First-principles data

Ga2AlAsSb2 (P3m1, #156), +1% isotropic strain within the (0001) plane by DFT-PBEsol → strain energy 1.995 meV per atom, mean in-plane stress σ_∥ (positive = tensile) 1.173 GPa